With DFT (r2SCAN), we obtain for Zr2Pt3Au3 [R32] a product of resistivity and electron mean free path along the least favourable axis of 26.5 ×10⁻¹⁶ Ω m².